Simulation summary

compound & space group & functional & electronic density of states N(E_F) with SO coupling [per eV per atom] \\
\hline
ordered MoTe0.5SeS0.5 & P3m1, no. 156 & r2SCAN+rVV10 & 0.07 \\